CH3OH* → CH3* + OH* on Rh(111) precovered with 11.9 F atoms/nm², 1.01 nm² cell / RPBE//rev-vdW-DF2 (remark: not checked against measurements) / reaction energy (each species adsorbed separately) 1.48 eV
NbB2 [P6/mmm], substitutional lanthanum impurity at the niobium site / optB86b-vdW on r2SCAN geometries (remark: not checked against measurements) / solution energy (against bulk La and bulk Nb) 3.57 eV